Computed values

rev-vdW-DF2 predicts that transfer of the CH3NC(CH3)NCH2 ligand from adsorbed Ru(CH3NC(CH3)NCH2) to the Ru(0001) surface, giving Ru* and CH3NC(CH3)NCH2* has a TS Ru···N distance (bond cleavage) of 2.44 Å, a magnitude of the TS imaginary frequency with the slab atoms held fixed of 79 1/cm, a q_ads(TS), net Bader charge of -0.57 e and a ZPE difference between transition state and initial state of 0.02 eV.